compound, symmetry, theory, C33 [GPa], C44 [GPa], VRH Poisson's ratio, polycrystalline longitudinal sound velocity [km s⁻¹], polycrystalline shear wave velocity [km s⁻¹], θD from elastic constants [K]
ZnSnO3, R32, DFT (LDA), 254.6, 61.15, 0.344, 6.267, 3.059, 457.4